First-principles data

MgAg2Sn (P4/mmm), neutral C interstitial, 32-atom cell, from the pure elements
functional: TM
remark: doubtful: it includes the strain energy of another functional's geometry
formation energy: 3.36 eV

TaW2MoGe8 (#6), neutral vacancy on the Ge sublattice (site 2 of 8), 24 atoms/cell
functional: DFT-PBEsol
mean outward shift of the defect site's first shell of neighbours: -0.050 Å
largest shift of a host atom: 0.260 Å

Ga6Al2NP7 (#8), neutral interstitial Al, 48-atom supercell, referenced to the pure elements
functional: DFT-PBEsol
formation energy: 3.23 eV

Rh5PtAl6 (#65)
functional: DFT-r2SCAN
density of states within about 0.4 eV of the Fermi level: 0.304 states/eV per atom

NaLi3Mn2Br4Cl4 (#6)
functional: HLE16
largest spin moment on one atom: 4.652 μB

Hf4MnFe3(110) surface (#123), 11.0 Å thick
functional: PET-OMat-S (machine-learned potential)
surface energy: 2.08 J/m²

NbRu2NiAl2(010) surface (#38), 6.3 Å thick
functional: DFT-r2SCAN
work function: 4.60 eV

Ta3TiC4 (#139)
functional: DFT-PBEsol
density of states within about 0.4 eV of the Fermi level: 0.314 states/eV per atom

Fe3O4 (#141)
functional: BLYP
density of states within about 0.4 eV of the Fermi level: 1.004 states/eV per atom
spin polarisation near the Fermi level: -26.13 %
largest spin moment on one atom: 3.889 μB
experiment: Fe3O4 (Fd-3m): ordered moment = 3.82 μB (for Fe, A site, polarized neutron diffraction)

Zr2WCrMo2 (#12)
functional: PET-OMat-S (machine-learned potential)
shear modulus (Hill average): 61.07 GPa
Young's modulus (Hill average): 165.2 GPa
highest zone-centre vibration of the computed cell: 314.2 cm⁻¹
energy of mixing from Zr2WMo3 and Zr2WCr3 in the R-3m structure: 6.776 meV/atom
Poisson's ratio (Hill average): 0.353
longitudinal speed of sound in a polycrystal: 5.297 km/s

Sc2GeSb2Te7 (#164), Te-site Se (next to 3 Sc), 1 out of 21
functional: r2SCAN0
theoretical widest gap near the Fermi level: 1.283 eV
theoretical gap between filled and empty levels: 1.283 eV

Ni2GeO4 (#227), Ni-site Ta, 1 out of 8
functional: DFT-PBEsol
remark: doubtful: the moment doesn't fit the electron count, so bands are partly filled on this k-mesh
net spin moment of the cell: 11.37 μB
largest spin moment on one atom: 1.501 μB

TlF, (010) thin film, ~9 Å thick
functional: DFT-PBEsol
ionization potential: 5.53 eV

Hf2SnSe6, two-dimensional (2D) nanosheet
functional: r2SCAN-L
ionization potential: 6.00 eV

NaLiY2F8 (#63), neutral vacancy on the F sublattice (next to 2 Y), 24-atom supercell, referenced to the pure elements
functional: DFT-r2SCAN
formation energy: 6.89 eV

KHBr2(100) surface (#140), 14.5 Å thick
functional: SCAN
remark: doubtful: it includes the strain energy of another functional's geometry
surface energy: 0.13 J/m²